First-principles data

crystal; symmetry; functional; ρλ along the worst axis [×10⁻¹⁶ Ω m²]
LuAuGe; No. 186; r²SCAN; 198